Simulation summary

compound & system & theory & remark & result \\
\hline
CH$_{3}$CHO* dissociation to CH$_{3}$CO* + H* at the (10-15) surface of ruthenium & - & r²SCAN+rVV10//rev-vdW-DF2 & the same calculation in rev-vdW-DF2 missed its lab check & activation barrier relative to the adsorbed reactant 0.16 eV; TS energy vs. gas-phase reactant -1.90 eV \\
reaction Ta(N(CH3)2)2* → Ta(CH3NCH2)(N(CH3)2)* + H* on N-terminated ε-TaN(10-11) & - & rev-vdW-DF2 & this method missed its lab check; the barrier may be too low, as DFT didn't follow the whole path & activation barrier relative to the adsorbed reactant 0.44 eV \\
dissociation of cyclo[C(CH$_{3}$)(SiCl$_{2}$)CHCHCHCH]* into cyclo[C(CH$_{3}$)(SiCl)CHCHCHCH]* and Cl* on the Si-terminated PtSi(011) surface (axes b < a < c) & - & RPBE//rev-vdW-DF2 & - & activation barrier relative to the adsorbed reactant 0.26 eV \\
elementary step Si(CH$_{3}$)(OC(CH$_{3}$)(CHC(CH$_{3}$)(O)))* → SiOC(CH$_{3}$)(CHC(CH$_{3}$)(O))* + CH$_{3}$* over Co(0001) & - & r²SCAN+rVV10//rev-vdW-DF2 & the same calculation in rev-vdW-DF2 missed its lab check & activation barrier relative to the adsorbed reactant 2.17 eV \\
the reaction CH3NC* → CH2NC* + H* on Ru/Si-terminated CsCl-type RuSi(110) & - & r²SCAN+rVV10//rev-vdW-DF2 & the same calculation in rev-vdW-DF2 missed its lab check & activation barrier relative to the adsorbed reactant 1.35 eV \\
reaction cyclo[CCHCHCHCH]* → cyclo[CCCHCHCH]* + H* on Mo/Si-terminated tetragonal MoSi2(110) & - & RPBE//rev-vdW-DF2 & - & activation barrier relative to the adsorbed reactant 0.48 eV \\
CH$_{3}$CH(ads) → CH$_{3}$(ads) + CH(ads) on C54-phase TiSi$_{2}$(111) with Si termination & - & optB88-vdW//rev-vdW-DF2 & the same calculation in rev-vdW-DF2 missed its lab check & activation barrier relative to the adsorbed reactant 1.76 eV \\
reaction Cu(Me-amd)* → Cu* + Me-amd* on Cu(111) & Me-amd: N,N'-dimethylacetamidinate & rev-vdW-DF2 & this method missed its lab check; the saddle has no imaginary mode on a rigid slab & activation barrier relative to the adsorbed reactant 0.15 eV; TS energy vs. gas-phase reactant -2.85 eV \\
SiF$_{2}$CH$_{3}$ dissociation into CH$_{3}$ and SiF$_{2}$ on the Si-terminated (011) surface of IrSi (lattice axes b < a < c) & - & RPBE//rev-vdW-DF2 & - & activation barrier relative to the adsorbed reactant 0.67 eV \\
the reaction SiHF3* → SiF3* + H* on Ni-terminated δ-Ni2Si(100) (axes b < a < c) & - & r²SCAN+rVV10//rev-vdW-DF2 & the same calculation in rev-vdW-DF2 missed its lab check; it probably has a faster way to split & activation barrier relative to the adsorbed reactant 0.16 eV; TS energy vs. gas-phase reactant -1.20 eV \\
bond-breaking step that turns adsorbed TiBr$_{4}$ into adsorbed TiBr$_{3}$ plus bromine adatom on N/Ti-terminated TiN(100) & - & rev-vdW-DF2 & this method missed its lab check & activation barrier relative to the adsorbed reactant 0.98 eV; TS energy vs. gas-phase reactant -2.80 eV \\
acac* → CH$_{3}$C(O)CC(CH$_{3}$)O* + H* on Al/Ni-terminated NiAl(110) & acac: acetylacetonate & RPBE//rev-vdW-DF2 & - & activation barrier relative to the adsorbed reactant 0.84 eV \\
the reaction MoF3* → MoF2* + F* on Si-terminated Mo5Si3(110) & - & r²SCAN+rVV10//rev-vdW-DF2 & the same calculation in rev-vdW-DF2 missed its lab check & activation barrier relative to the adsorbed reactant 0.19 eV \\
the reaction Si2H6* → 2 SiH3* on Si-terminated NiSi2(111) & - & r²SCAN+rVV10//rev-vdW-DF2 & the same calculation in rev-vdW-DF2 missed its lab check; a lower path, on which other bonds change too, may exist & activation barrier relative to the adsorbed reactant 0.86 eV; TS energy vs. gas-phase reactant 0.51 eV \\
dissociation of adsorbed CH$_{2}$NH$_{2}$ to adsorbed CH$_{2}$NH and H on Sc/Si-terminated ScSi(010) (unit cell with c < a < b) & - & r²SCAN+rVV10//rev-vdW-DF2 & the same calculation in rev-vdW-DF2 missed its lab check & activation barrier relative to the adsorbed reactant 1.14 eV \\
the reaction SiFI3* → SiI3* + F* on Si-terminated CoSi2(111) & - & rev-vdW-DF2 & this method missed its lab check; a lower path, on which other bonds change too, may exist; only an estimate, as no saddle converged; further bonds break past the saddle & activation barrier relative to the adsorbed reactant 1.25 eV; TS energy vs. gas-phase reactant 0.59 eV \\
the reaction cyclo[CH(SiCl3)CHCHCHCH]* → (Cp)* + SiCl3* on Ni/Si-terminated NiSi(010) (axes b < a < c) & - & rev-vdW-DF2 & this method missed its lab check & activation barrier relative to the adsorbed reactant 1.77 eV; TS energy vs. gas-phase reactant -0.52 eV \\
W(C$_{2}$H$_{5}$)F* dissociation to W(C$_{2}$H$_{5}$)* + F* at the (110) surface of tungsten & - & rev-vdW-DF2 & this method missed its lab check & activation barrier relative to the adsorbed reactant 1.08 eV \\
NO* → N* + O* on Mo(111) & - & rev-vdW-DF2 & this method missed its lab check & activation barrier relative to the adsorbed reactant 0.11 eV \\
the reaction CH3C(CH3)OH* → CH3C(CH3)O* + H* on Ni(111) & - & RPBE//rev-vdW-DF2 & - & activation barrier relative to the adsorbed reactant 0.72 eV \\
SiH$_{2}$(ads) → SiH(ads) + H(ads) on Si-terminated TaSi$_{2}$(10-12) & - & RPBE//rev-vdW-DF2 & - & activation barrier relative to the adsorbed reactant 0.03 eV \\
SiH$_{2}$F* dissociation to SiHF* + H* at the (211) surface of iridium & - & optB88-vdW//rev-vdW-DF2 & the same calculation in rev-vdW-DF2 missed its lab check; a pose with a barely broken bond is lower; the saddle is mainly another motion than the bond's breaking & activation barrier relative to the adsorbed reactant 0.14 eV \\
the reaction SiH2OH* → SiHOH* + H* on Si-terminated tetragonal WSi2(112) & - & optB88-vdW//rev-vdW-DF2 & the same calculation in rev-vdW-DF2 missed its lab check & activation barrier relative to the adsorbed reactant 0.66 eV \\
the reaction TiCp2* → Ti(cyclo[CCHCHCHCH])(Cp)* + H* on Al-terminated Al3Ti(110) & - & optB88-vdW//rev-vdW-DF2 & the same calculation in rev-vdW-DF2 missed its lab check; a bond is so stretched that an adsorbate may be little more than its pieces; the barrier may be too low, as DFT didn't follow the whole path & activation barrier relative to the adsorbed reactant 0.77 eV \\